DFT results

[HSE06] Sr₂ZrSnO₆ (space group P2₁/c, no. 14): computed minimum direct energy gap = 6.00 eV
[r2SCAN+rVV10] AgSbS₂ (space group C2, no. 5): D_calc = 5.44 g/cm^3, formation energy with respect to competing phases = 48 meV/atom, cohesion energy = 3.24 eV per atom; vs experiment: AgSbS2 (miargyrite, C2/c): density = 5.36 g/cm³
[r²SCAN] BaPt₂Zn₃ (space group Cmcm, no. 63): net magnetization = 0.00 μ_B/atom
[HSE06] LiAlSi2N4 (space group Pc): cell volume per atom = 9.7 Å^3/atom
[r²SCAN] ReMnAl₂ (space group P4mm, no. 99): cell volume per atom = 13.6 Å^3/atom
[G0W0 with spin-orbit coupling] Ra₃As₂S₈ (space group C2/c, no. 15): computed bandgap = 3.15 eV
[r2SCAN0] Cs₂SiF₆ (space group Fm3̄m, no. 225): net magnetization = 0.00 μ_B/atom
[PBE] CuMnSI (space group P4/nmm): formation energy per atom = -0.39 eV per atom
[HSE06] CaGeF₆ (space group Imma, no. 74): computed minimum direct energy gap = 6.87 eV
[r²SCAN] LiRuZnSn (space group F4̄3m, no. 216): net magnetization = 0.00 μ_B/atom
[r2SCAN+rVV10] Cs2CrS2F4 (space group C2/m): cell volume per atom = 23.1 Å^3/atom
[r²SCAN] MnNiRuSn (space group F4̄3m, no. 216): cell volume per atom = 14.5 Å^3/atom
[HSE06] NaLuO₂ (space group R3̄m, no. 166): computed minimum direct energy gap = 5.49 eV, D_calc = 7.22 g/cm^3, formation energy with respect to competing phases = -131 meV/atom
[r²SCAN] CsN₅ (space group I4cm, no. 108): D_calc = 3.15 g/cm^3, formation energy with respect to competing phases = 120 meV/atom, cohesion energy = 4.11 eV per atom
[PBE] La3Mg3Ag2Zn (space group P-62m): computed bandgap = 0.00 eV
[r²SCAN] Mg₃Nb₄O₁₃ (space group P1̄, no. 2), non-spin-polarized: formation energy per atom = -2.86 eV per atom